Relaxed structures from a DFT study of an O vacancy near the interface of HfO2 on In-terminated InP(001)

They can include metastable forms and reference structures, such as a clean host or a free molecule. Learned potentials proposed many of the starting structures, and made any amorphous part.

A periodic cell (H4Hf80In96O181P80, charge +1, net moment 1 μB), relaxed in HSE06:
441
Lattice="11.8136 11.8136 0 -11.8136 11.8136 0 -0.8021 0.7051 27.9106" pbc="T T T"
H 9.473 10.502 0.111
O 1.329 1.626 0.219
In -2.685 5.609 0.193
In -0.095 8.823 0.246
H -2.275 10.505 0.196
O 1.341 13.442 0.224
In -2.689 17.426 0.212
In -0.101 20.638 0.239
In -6.534 9.338 0.292
In 5.284 9.324 0.28
In -3.077 11.989 0.648
In 8.715 11.988 0.62
In -0.275 3.127 0.772
In -0.265 14.938 0.79
In -9.093 11.972 1.154
In 2.733 11.967 1.153
P -4.643 16.308 1.542
P 7.17 16.307 1.524
P -1.753 7.5 1.648
P 4.029 7.567 1.624
P 4.029 19.382 1.619
P 1.329 4.833 1.681
P 1.336 16.65 1.686
P -1.75 19.319 1.655
P -4.877 10.56 1.814
P 6.931 10.556 1.813
P -7.499 13.728 1.883
P 4.32 13.731 1.876
P 1.059 10.369 1.997
P 1.052 22.181 1.995
P 10.015 13.499 2.141
P -1.79 13.51 2.166
In 5.643 6.068 2.999
In 5.645 17.879 2.99
In -3.326 8.998 3.115
In 8.485 9.002 3.12
In -0.256 6.083 3.222
In 2.647 15.148 3.25
In -0.251 17.899 3.226
In 2.641 3.337 3.25
In 2.664 8.92 3.337
In 2.663 20.733 3.332
In -6.216 12.033 3.363
In 5.596 12.033 3.362
In -3.373 15.026 3.382
In 8.436 15.018 3.365
In -0.309 11.947 3.478
In 11.495 11.949 3.47
P -4.767 7.509 4.61
P 7.048 7.513 4.619
P 1.243 1.705 4.722
P -1.8 4.664 4.73
P 4.203 4.717 4.69
P -1.869 10.414 4.733
P 9.944 10.417 4.737
P 1.25 13.52 4.726
P -1.792 16.484 4.741
P 4.207 16.532 4.686
P 1.143 7.529 4.795
P -7.727 10.51 4.756
P 4.086 10.514 4.761
P -4.758 13.484 4.843
P 7.053 13.487 4.84
P 1.149 19.343 4.798
In -6.203 9 6.15
In -0.321 3.135 6.169
In -3.301 6.108 6.189
In 2.682 6.095 6.216
In -0.341 9.026 6.227
In 5.609 9.006 6.155
In -9.181 12.007 6.233
In -3.255 11.953 6.225
In 2.634 12.01 6.242
In 8.555 11.958 6.225
In -0.313 14.95 6.174
In -6.252 15.005 6.222
In 5.562 15.009 6.224
In -3.295 17.927 6.195
In 2.688 17.907 6.216
In -0.337 20.842 6.226
P 1.153 4.622 7.638
P 1.162 16.435 7.645
P -1.819 7.555 7.678
P 4.124 7.587 7.696
P -4.73 10.456 7.66
P 1.128 10.532 7.688
P 7.081 10.466 7.665
P -1.759 13.437 7.67
P 10.048 13.441 7.672
P -7.716 13.511 7.679
P 4.097 13.52 7.686
P -4.758 16.449 7.702
P 7.051 16.454 7.708
P -1.811 19.372 7.684
P 4.129 19.397 7.696
P 1.134 22.344 7.689
In 2.599 3.169 9.132
In -0.322 6.09 9.125
In -6.212 11.984 9.051
In 5.601 11.996 9.059
In -3.257 14.926 9.107
In 8.549 14.929 9.112
In 2.602 14.986 9.15
In -0.311 17.906 9.13
In 5.571 6.102 9.189
In -3.259 9.01 9.181
In 2.605 9.047 9.152
In -0.324 11.976 9.216
In 5.571 17.921 9.203
In -3.253 20.835 9.176
In 2.612 20.857 9.151
In -0.322 23.792 9.208
P -7.686 10.553 10.546
P 4.116 10.565 10.543
P -1.789 4.596 10.575
P 4.005 4.669 10.645
P 1.11 7.578 10.635
P -4.734 13.411 10.551
P 7.069 13.427 10.568
P -10.668 13.528 10.632
P 1.142 13.526 10.643
P -1.782 16.407 10.57
P -4.725 19.366 10.647
P 1.123 19.391 10.643
P -4.729 7.554 10.672
P -1.743 10.415 10.694
P 4.007 16.491 10.665
P -1.739 22.238 10.691
In -6.286 14.9 11.908
In 5.521 14.913 11.944
In -6.231 9.101 12.036
In 5.582 9.094 11.998
In -3.285 11.899 12.037
In 8.536 11.915 12.034
In -9.147 12.035 11.996
In 2.663 12.038 12.016
In -0.266 3.258 12.111
In -3.244 6.014 12.1
In -0.273 15.07 12.122
In -3.232 17.843 12.082
In 2.495 6.127 12.193
In 2.505 17.951 12.221
In -0.336 8.911 12.292
In -0.325 20.736 12.285
P -1.831 13.487 13.406
P 9.995 13.498 13.404
P -4.838 16.344 13.372
P 6.98 16.335 13.422
P -7.717 7.716 13.541
P 4.082 7.716 13.493
P -10.503 10.545 13.509
P 1.299 10.535 13.515
P -7.644 13.453 13.536
P -4.781 10.516 13.595
P 7.03 10.502 13.552
P 4.137 13.479 13.564
P -1.835 7.342 13.733
P -1.817 19.157 13.72
P 0.948 4.775 13.762
P 0.939 16.592 13.774
In -0.473 11.87 14.687
In -8.979 15.22 14.678
In -6.217 17.944 14.714
In -0.459 23.696 14.684
In -3.525 14.731 14.773
In 8.313 14.716 14.811
In 2.806 15.241 14.752
In 5.611 17.942 14.779
In -3.413 8.9 14.996
In 5.757 12.137 15.015
In -3.388 20.733 14.951
In -8.827 9.414 15.074
In 2.976 9.386 15.055
In -6.041 12.165 15.071
O -1.629 10.19 15.181
O -1.638 22.024 15.173
O 3.982 5.058 15.554
O 3.98 16.872 15.589
In -0.832 6.03 15.774
O -2.34 16.118 15.809
In -0.803 17.831 15.761
O -4.757 18.998 15.808
O -2.339 4.315 15.858
O -4.745 7.176 15.881
O 7.2 13.329 15.902
O -7.333 10.666 16.015
O 4.443 10.672 15.969
O -4.703 13.48 15.96
H 2.232 8.822 16.514
H 2.174 20.747 16.517
O -0.381 7.945 16.739
O -0.201 11.849 16.746
O -9.306 14.825 16.74
O -0.405 19.776 16.72
O -0.207 23.665 16.744
O 2.475 14.88 16.816
Hf -1.092 21.707 17.049
O 0.946 5.67 17.112
Hf -1.088 9.861 17.052
O 0.97 17.49 17.13
O -3.196 9.065 17.151
O -3.204 20.913 17.167
Hf 3.016 5.043 17.335
Hf 3.109 16.925 17.414
O -6.76 12.985 17.63
O 5.059 12.981 17.58
O 6.995 15.447 17.698
Hf -2.705 15.792 17.735
Hf -2.886 4.09 17.762
O -4.989 11.286 17.806
O 6.8 11.252 17.773
Hf -4.612 19.334 17.767
O -0.075 2.858 17.939
O -1.57 5.759 17.879
O 3.108 7.005 17.882
Hf -4.621 7.426 17.861
Hf 4.817 10.869 17.905
O -2.756 13.75 17.872
O 9.096 13.861 17.896
O -0.365 14.772 17.882
O -1.556 17.549 17.854
O 3.014 18.919 17.853
Hf -6.967 10.867 17.952
O -4.65 15.633 18.01
O 5.721 8.812 18.103
Hf 7.087 13.355 18.118
Hf 1.039 7.571 18.2
Hf -4.746 13.368 18.215
Hf -8.434 13.826 18.241
Hf 3.419 13.853 18.249
Hf 1 19.402 18.181
O -5.987 8.841 18.254
O 0.641 9.561 18.305
O -2.03 11.117 18.345
O 9.777 11.153 18.337
O -7.433 15.719 18.286
O 4.407 15.689 18.325
O 0.6 21.389 18.322
Hf -0.887 1.11 18.379
O -6.318 6.347 18.406
O -8.876 11.796 18.42
O 2.946 11.799 18.418
Hf -0.908 12.889 18.364
O -5.998 18.182 18.706
Hf 0.05 4.583 18.798
Hf 0.073 16.434 18.815
O -3.959 5.616 18.914
Hf -3.708 10.2 19.044
Hf 8.104 10.279 19.042
O 2.035 4.769 19.168
O 2.055 16.579 19.183
Hf -7.562 7.679 19.424
Hf 4.315 7.691 19.412
O -3.306 7.993 19.392
Hf 5.992 16.388 19.438
O -3.377 19.626 19.371
O -7.829 9.788 19.536
O 4.018 9.789 19.531
O -1.898 4.17 19.587
O -11.36 11.915 19.612
O 0.459 11.918 19.6
O -1.926 16.046 19.636
Hf -5.969 16.313 19.572
Hf -9.944 10.457 19.679
Hf 1.882 10.46 19.67
O -0.186 6.843 19.809
O 6.297 14.397 19.833
O -0.185 18.61 19.802
O 2.17 8.194 19.915
O -4.102 12.299 19.918
O 7.716 12.266 19.874
O -5.629 14.342 19.887
O 2.134 20.011 19.929
Hf -2.298 6.335 19.986
Hf -2.256 18.133 20.055
O -8.695 14.29 20.161
O 3.109 14.282 20.168
O -1.424 1.493 20.503
O -1.417 13.314 20.494
O 4.134 17.426 20.511
O 4.126 5.52 20.561
O -5.016 9.832 20.642
O 6.798 9.786 20.595
O -2.331 10.148 20.622
O -2.326 21.908 20.599
O -6.812 12.098 20.73
O 5.01 12.119 20.695
O 0.289 4.082 20.776
O 0.304 15.87 20.773
Hf 2.289 4.286 21.145
Hf -0.857 11.478 21.246
Hf 2.315 16.099 21.159
Hf -0.864 23.281 21.242
O 0.555 9.901 21.319
O 0.544 21.71 21.331
O -6.97 7.996 21.376
O 4.834 7.974 21.378
Hf -6.85 10.207 21.449
Hf 4.981 10.23 21.436
Hf 6.752 13.226 21.405
Hf -1.588 3.296 21.46
O -8.988 11.094 21.5
O 2.846 11.093 21.494
Hf -5.064 13.203 21.46
Hf -1.587 15.101 21.479
O -5.325 16.798 21.525
O 6.489 16.817 21.474
O -2.518 5.235 21.709
Hf 1.034 7.801 21.708
Hf 1.037 19.617 21.725
Hf -8.424 13.075 21.789
Hf 3.395 13.075 21.784
O -2.518 17.034 21.773
O 8.231 14.564 22.04
Hf -3.606 9.908 22.148
Hf 8.202 9.876 22.128
O -3.582 14.556 22.059
O 1.856 5.976 22.35
O -9.843 14.49 22.306
O 1.983 14.488 22.316
Hf 5.005 17.936 22.331
O 1.839 17.786 22.353
Hf -6.813 17.935 22.37
O -3.613 7.994 22.531
O 5.027 13.916 22.542
O -3.615 19.783 22.534
O -5.082 11.413 22.641
O 6.716 11.383 22.585
O -11.397 12.257 22.605
O 0.434 12.258 22.61
O -6.807 13.922 22.57
O -2.123 11.2 22.848
O 9.673 11.178 22.827
O -0.421 7.717 22.925
O -0.432 19.529 22.93
O 2.316 8.765 22.966
O 2.317 20.58 22.966
O 3.932 16.336 23.092
O -0.619 3.358 23.214
Hf -3.947 4.627 23.159
O -0.61 15.157 23.216
O -7.873 16.345 23.165
Hf -3.944 16.427 23.199
Hf -10.198 10.689 23.264
Hf 1.627 10.685 23.262
O -7.172 10.176 23.436
O 4.64 10.174 23.423
O -9.109 12.554 23.755
O 2.722 12.557 23.755
Hf 0.743 2.063 23.904
O -5.297 6.063 23.852
Hf 0.755 13.874 23.909
O -5.299 17.871 23.883
O 4.031 6.802 24.148
O 4.028 18.609 24.127
O -2.729 5.955 24.317
O -3.775 9.856 24.293
O 8.027 9.852 24.273
O -0.049 10.015 24.306
O 6.575 15.093 24.349
O -0.06 21.829 24.306
Hf 2.218 5.664 24.409
Hf 4.632 14.825 24.43
O -5.229 15.073 24.381
Hf 2.212 17.483 24.408
O -2.737 17.768 24.36
Hf -3.769 7.755 24.506
Hf -7.176 14.822 24.46
Hf -3.779 19.568 24.518
O -2.837 3.461 24.578
Hf -5.57 10.891 24.647
Hf 6.242 10.9 24.619
O -2.823 15.267 24.603
O 2.153 3.582 24.682
O 2.173 15.403 24.682
O -0.978 0.897 24.751
O 0.169 5.894 24.81
O -5.819 8.464 24.804
O 5.99 8.461 24.803
Hf -8.077 8.799 24.797
Hf 3.741 8.804 24.796
Hf -1.92 10.798 24.824
O -0.969 12.714 24.763
O 0.165 17.709 24.819
Hf -1.934 22.614 24.812
Hf -0.107 8.034 24.904
O 5.205 12.718 24.93
Hf -0.12 19.85 24.908
O -6.619 12.705 24.953
O -9.356 10.365 25.116
O 2.465 10.37 25.116
Hf -1.403 4.689 25.225
O 7.952 12.058 25.235
O 1.958 7.603 25.259
O -3.862 12.046 25.288
Hf -1.403 16.507 25.258
O 1.951 19.418 25.253
O -2.007 8.573 25.384
O -2.019 20.397 25.388
Hf -3.952 13.967 25.647
Hf 7.849 13.976 25.615
Hf -6.32 6.539 25.711
Hf -6.323 18.357 25.738
Hf -8.435 12.084 25.784
Hf 3.392 12.091 25.782
O -0.092 3.225 25.852
O -10.392 13.039 25.916
O 1.432 13.041 25.917
O -0.079 15.042 25.857
O -6.815 16.421 26.02
O 4.982 16.419 25.983
O -6.992 10.426 26.13
O 4.838 10.441 26.118
O -4.47 6.863 26.402
O -8.108 14.205 26.405
O 3.714 14.202 26.399
O -4.476 18.697 26.425
Hf -0.621 1.203 26.643
O -7.663 7.736 26.634
O 4.154 7.76 26.648
O 2.227 5.238 26.667
Hf -0.606 13.015 26.652
Hf -9.976 15.088 26.661
Hf 1.848 15.09 26.664
O 2.221 17.053 26.672
O -1.142 11.071 26.773
O -1.158 22.886 26.767
O -2.381 13.857 26.986
O 9.416 13.857 26.959
O 0.228 8.204 27.069
O 0.224 20.016 27.068
O -2.018 5.059 27.168
O -2.017 16.875 27.193
O -5.065 14.064 27.327
O 6.739 14.067 27.301
In 2.027 7.178 27.492
In 2.029 18.993 27.489
O -8.695 11.61 27.76
O 3.127 11.605 27.755
In 5.136 15.282 27.83
In -6.675 15.276 27.852

A periodic cell (H4Hf80In96O181P80), relaxed in HSE06:
441
Lattice="11.8136 11.8136 0 -11.8136 11.8136 0 -0.8021 0.7051 27.9106" pbc="T T T"
O 1.331 1.622 0.221
In -2.683 5.605 0.184
In -0.102 8.827 0.247
H -2.255 10.498 0.233
H 9.524 10.5 0.185
O 1.334 13.441 0.223
In -2.685 17.419 0.194
In -0.104 20.64 0.242
In -6.537 9.331 0.277
In 5.28 9.33 0.277
In -3.063 11.998 0.629
In 8.737 11.998 0.621
In -0.269 3.132 0.762
In -0.264 14.948 0.772
In -9.091 11.968 1.148
In 2.727 11.97 1.15
P -4.644 16.306 1.531
P 7.171 16.308 1.525
P -1.754 7.495 1.648
P 4.031 7.569 1.622
P 4.032 19.382 1.62
P 1.332 4.835 1.682
P 1.335 16.652 1.687
P -1.754 19.312 1.651
P -4.875 10.562 1.794
P 6.937 10.562 1.8
P -7.498 13.727 1.877
P 4.318 13.731 1.877
P 1.058 10.369 2
P 1.055 22.18 1.999
P 10.026 13.513 2.148
P -1.784 13.518 2.157
In 5.647 6.068 2.992
In 5.648 17.881 2.989
In -3.328 9.002 3.104
In 8.485 9.003 3.109
In 2.643 3.334 3.247
In -0.255 6.081 3.222
In 2.646 15.148 3.249
In -0.254 17.897 3.224
In 2.667 8.921 3.334
In 2.666 20.733 3.332
In -6.212 12.029 3.351
In 5.6 12.032 3.354
In -3.375 15.026 3.373
In 8.439 15.023 3.366
In -0.311 11.952 3.473
In 11.5 11.952 3.47
P -4.762 7.513 4.61
P 7.05 7.513 4.613
P 1.249 1.706 4.725
P -1.796 4.666 4.736
P 4.207 4.717 4.686
P -1.868 10.415 4.728
P 9.945 10.417 4.731
P 1.251 13.52 4.727
P -1.794 16.481 4.739
P 4.209 16.532 4.686
P 1.147 7.528 4.794
P -7.721 10.512 4.755
P 4.091 10.513 4.758
P -4.757 13.482 4.836
P 7.057 13.485 4.836
P 1.149 19.343 4.796
In -0.315 3.136 6.172
In -3.296 6.113 6.191
In 2.687 6.094 6.214
In -6.2 9.002 6.152
In -0.338 9.027 6.223
In 5.612 9.004 6.154
In -9.174 12.009 6.235
In -3.254 11.953 6.222
In 2.639 12.009 6.239
In 8.559 11.955 6.223
In -0.313 14.949 6.174
In -6.248 15.004 6.218
In 5.566 15.006 6.22
In -3.295 17.928 6.193
In 2.689 17.908 6.216
In -0.336 20.842 6.224
P 1.161 4.622 7.642
P 1.164 16.436 7.643
P -1.813 7.558 7.682
P 4.129 7.584 7.696
P -4.726 10.459 7.663
P 1.134 10.53 7.686
P 7.086 10.461 7.664
P -1.758 13.435 7.67
P 10.054 13.437 7.67
P -7.709 13.513 7.681
P 4.104 13.516 7.683
P -4.755 16.447 7.701
P 7.058 16.451 7.704
P -1.809 19.371 7.682
P 4.132 19.398 7.696
P 1.137 22.345 7.686
In 2.608 3.17 9.141
In -0.315 6.09 9.13
In -6.205 11.989 9.059
In 5.606 11.991 9.06
In -3.255 14.925 9.11
In 8.555 14.925 9.112
In 2.609 14.987 9.145
In -0.31 17.905 9.132
In 5.576 6.098 9.193
In -3.252 9.015 9.186
In 2.609 9.045 9.154
In -0.319 11.974 9.214
In 5.577 17.916 9.198
In -3.25 20.83 9.182
In 2.613 20.861 9.152
In -0.317 23.79 9.212
P -7.686 10.56 10.546
P 4.123 10.56 10.545
P -1.782 4.591 10.574
P 1.116 7.577 10.64
P -4.729 13.415 10.562
P 7.079 13.419 10.566
P -10.663 13.527 10.634
P 1.15 13.525 10.634
P -1.779 16.405 10.573
P 1.123 19.394 10.639
P 4.017 4.667 10.656
P -4.722 7.548 10.665
P -1.737 10.42 10.699
P 4.016 16.487 10.661
P -4.719 19.356 10.654
P -1.736 22.236 10.693
In -6.275 14.903 11.935
In 5.531 14.906 11.941
In -6.226 9.098 12.022
In 5.587 9.087 12.006
In 8.54 11.908 12.044
In -9.14 12.042 12.01
In 2.671 12.041 12.012
In -0.263 3.252 12.119
In -3.237 6.01 12.1
In -3.272 11.91 12.051
In -0.259 15.068 12.118
In -3.231 17.83 12.098
In 2.504 6.128 12.202
In 2.512 17.955 12.21
In -0.331 8.912 12.3
In -0.327 20.731 12.293
P -1.812 13.497 13.421
P 9.994 13.495 13.416
P -4.821 16.33 13.41
P 6.984 16.333 13.42
P -7.715 7.722 13.529
P 4.094 7.71 13.507
P -10.504 10.544 13.505
P 1.307 10.54 13.508
P -4.77 10.499 13.576
P 7.042 10.485 13.559
P -7.643 13.461 13.558
P 4.154 13.47 13.561
P -1.828 7.332 13.733
P -1.814 19.15 13.724
P 0.952 4.773 13.763
P 0.955 16.594 13.76
In -0.465 11.863 14.698
In -8.975 15.238 14.711
In 2.837 15.258 14.73
In -6.205 17.941 14.746
In -0.466 23.679 14.69
In -3.486 14.73 14.829
In 8.304 14.71 14.823
In 5.614 17.95 14.769
In -3.409 8.888 14.995
In 5.764 12.113 15.024
In -3.401 20.7 14.982
In -8.826 9.414 15.074
In 2.979 9.388 15.059
In -6.027 12.14 15.056
O -1.628 10.179 15.171
O -1.638 22.003 15.17
O 3.984 5.072 15.575
O 3.992 16.893 15.586
In -0.826 6.02 15.785
In -0.794 17.828 15.771
O -4.752 19.003 15.832
O -2.347 4.311 15.867
O -4.747 7.172 15.875
O 7.187 13.325 15.907
O -4.625 13.381 15.937
O -2.356 16.171 15.864
O -7.326 10.668 16.003
O 4.46 10.653 15.988
H 2.188 8.874 16.5
H 2.197 20.783 16.53
O -0.399 7.938 16.739
O -0.389 19.761 16.714
O -0.218 23.649 16.748
O -0.225 11.836 16.754
O -9.305 14.861 16.766
O 2.522 14.892 16.776
O 0.937 5.653 17.121
O -3.209 9.049 17.144
Hf -1.102 9.867 17.054
O 0.963 17.459 17.12
Hf -1.102 21.684 17.05
O -3.189 20.867 17.161
Hf 3.057 5.077 17.382
Hf 3.114 16.923 17.415
O -6.75 12.987 17.621
O 5.045 12.97 17.618
O 6.985 15.439 17.701
Hf -2.898 4.084 17.77
O 6.804 11.248 17.771
O -4.998 11.269 17.795
O -4.822 15.516 17.808
Hf -2.901 15.971 17.778
Hf -4.611 19.238 17.818
O -0.079 2.833 17.949
O -1.571 5.749 17.893
O 3.039 7.063 17.866
Hf -4.633 7.417 17.859
Hf -6.977 10.876 17.945
Hf 4.824 10.857 17.929
O -2.726 13.894 17.913
O 9.086 13.856 17.898
O -1.521 17.565 17.895
O 2.991 18.922 17.852
O -0.025 14.617 17.972
Hf 7.078 13.343 18.137
Hf 0.997 7.556 18.217
O 5.786 8.822 18.215
Hf -4.713 13.361 18.175
Hf -8.416 13.843 18.243
Hf 3.379 13.838 18.24
Hf 0.97 19.364 18.219
O -5.997 8.828 18.253
O 0.614 9.549 18.313
O -2.073 11.124 18.319
O 9.746 11.129 18.324
O -7.442 15.712 18.327
O 4.386 15.678 18.345
O 0.594 21.363 18.326
Hf -0.909 1.087 18.378
O -6.34 6.334 18.391
O -8.88 11.8 18.42
O 2.924 11.786 18.414
Hf -0.923 12.907 18.386
O -6.197 18.161 18.516
Hf 0.049 4.559 18.798
Hf 0.073 16.359 18.791
O -3.972 5.61 18.914
Hf -3.723 10.192 19.035
Hf 8.081 10.209 19.029
O 2.024 4.818 19.189
O 2.043 16.635 19.195
Hf -7.576 7.68 19.418
Hf 4.274 7.682 19.422
O -3.319 7.984 19.39
Hf 5.976 16.382 19.439
O -3.379 19.699 19.395
O -7.833 9.789 19.529
O 3.987 9.787 19.537
Hf -5.859 16.364 19.487
O -1.904 4.16 19.594
O -11.381 11.894 19.607
O 0.424 11.885 19.609
O -1.902 15.969 19.581
Hf -9.952 10.448 19.669
Hf 1.862 10.45 19.672
O -0.214 6.845 19.84
O 6.293 14.403 19.844
O -0.202 18.655 19.849
O 2.141 8.192 19.933
O -4.102 12.285 19.905
O 7.699 12.267 19.883
O -5.56 14.38 19.866
O 2.136 20.011 19.939
Hf -2.308 6.327 19.989
Hf -2.314 18.113 19.985
O -8.723 14.291 20.161
O 3.076 14.28 20.16
O -1.431 1.489 20.507
O 4.124 5.593 20.54
O -1.427 13.304 20.511
O 4.134 17.424 20.518
O -5.026 9.825 20.638
O 6.785 9.811 20.622
O -2.337 10.144 20.615
O -2.343 21.928 20.601
O -6.817 12.109 20.708
O 4.998 12.119 20.701
O 0.295 4.062 20.778
O 0.298 15.88 20.779
Hf 2.303 4.296 21.15
Hf 2.304 16.109 21.156
Hf -0.874 23.277 21.244
O 0.543 9.895 21.341
Hf -0.867 11.471 21.254
O 0.534 21.707 21.334
O -6.974 7.999 21.372
O 4.837 7.998 21.382
Hf -6.855 10.214 21.438
Hf 4.963 10.224 21.438
Hf -5.063 13.213 21.427
Hf 6.75 13.22 21.405
Hf -1.586 3.291 21.464
O -8.994 11.094 21.491
O 2.828 11.096 21.496
Hf -1.589 15.107 21.464
O -5.326 16.821 21.498
O 6.486 16.82 21.478
O -2.52 5.227 21.716
Hf 1.009 7.8 21.717
O -2.533 17.02 21.718
Hf 0.987 19.605 21.708
Hf -8.434 13.076 21.776
Hf 3.381 13.078 21.777
O 8.229 14.563 22.047
Hf -3.615 9.904 22.14
Hf 8.193 9.89 22.132
O -3.585 14.555 22.059
O -9.842 14.495 22.315
O 1.973 14.496 22.32
Hf -6.813 17.945 22.344
Hf 5.003 17.944 22.329
O 1.83 5.975 22.357
O 1.824 17.79 22.356
O -3.619 7.989 22.526
O 5.007 13.924 22.542
O -3.635 19.795 22.533
O -5.094 11.409 22.629
O 6.716 11.402 22.61
O -11.398 12.259 22.605
O 0.426 12.262 22.615
O -6.815 13.92 22.553
O 9.671 11.184 22.837
O -0.442 7.719 22.942
O -2.137 11.195 22.852
O -0.453 19.533 22.946
O 2.305 8.762 22.973
O 2.294 20.573 22.966
O -7.888 16.347 23.123
O 3.922 16.346 23.099
O -0.622 3.367 23.23
Hf -3.955 4.622 23.156
O -0.624 15.177 23.228
Hf -3.954 16.429 23.169
Hf -10.202 10.681 23.255
Hf 1.619 10.685 23.264
O -7.186 10.177 23.426
O 4.631 10.179 23.428
O -9.107 12.556 23.751
O 2.717 12.56 23.756
Hf 0.745 2.06 23.9
O -5.301 6.063 23.856
Hf 0.745 13.879 23.905
O -5.303 17.871 23.872
O 4.025 6.801 24.137
O 4.024 18.614 24.126
O -2.735 5.951 24.318
O -3.783 9.851 24.287
O 8.027 9.852 24.283
O -0.058 10.018 24.314
O -2.735 17.764 24.324
O -0.065 21.832 24.31
Hf 2.212 5.668 24.402
Hf -7.192 14.82 24.431
Hf 4.622 14.824 24.422
O -5.247 15.079 24.36
O 6.564 15.09 24.351
Hf 2.209 17.486 24.398
Hf -3.775 7.752 24.501
Hf -3.779 19.565 24.507
O -2.848 3.455 24.584
Hf -5.576 10.89 24.631
Hf 6.239 10.897 24.623
O -2.845 15.267 24.599
O 2.158 3.589 24.683
O 2.163 15.408 24.683
O -0.985 0.901 24.752
O 0.167 5.896 24.816
O -5.826 8.467 24.796
O 5.985 8.463 24.801
Hf -8.087 8.801 24.784
Hf 3.734 8.803 24.791
Hf -1.932 10.796 24.824
O -0.983 12.716 24.759
O 0.166 17.711 24.818
Hf -1.937 22.612 24.816
Hf -0.115 8.038 24.912
O -6.619 12.71 24.944
O 5.201 12.719 24.938
Hf -0.118 19.854 24.912
O -9.362 10.366 25.112
O 2.459 10.369 25.118
Hf -1.402 4.682 25.209
Hf -1.404 16.499 25.22
O 1.953 7.603 25.263
O -3.871 12.04 25.286
O 7.945 12.051 25.263
O 1.951 19.416 25.26
O -2.017 8.574 25.392
O -2.02 20.391 25.394
Hf -3.976 13.967 25.628
Hf 7.835 13.973 25.618
Hf -6.326 6.544 25.709
Hf -6.326 18.354 25.72
Hf -8.436 12.085 25.774
Hf 3.385 12.091 25.777
O -0.094 3.228 25.863
O -10.396 13.041 25.908
O 1.423 13.043 25.912
O -0.09 15.042 25.862
O -6.831 16.422 26.002
O 4.978 16.426 25.989
O -6.995 10.431 26.12
O 4.829 10.44 26.12
O -4.477 6.87 26.403
O -8.111 14.201 26.4
O 3.706 14.205 26.399
O -4.478 18.684 26.412
Hf -0.623 1.203 26.64
O -7.664 7.748 26.635
O 4.152 7.753 26.643
Hf -0.618 13.017 26.646
Hf 1.838 3.276 26.66
O 2.221 5.236 26.679
Hf 1.841 15.093 26.662
O 2.219 17.052 26.682
O -1.147 11.072 26.773
O -1.154 22.886 26.769
O -2.403 13.842 26.977
O 9.408 13.847 26.966
O 0.226 8.207 27.078
O 0.226 20.021 27.077
O -2.018 5.056 27.162
O -2.017 16.871 27.171
O -5.072 14.068 27.319
O 6.739 14.071 27.311
In 2.031 7.181 27.487
In 2.032 18.996 27.485
O -8.7 11.606 27.752
O 3.121 11.609 27.755
In -6.684 15.277 27.833
In 5.13 15.284 27.826
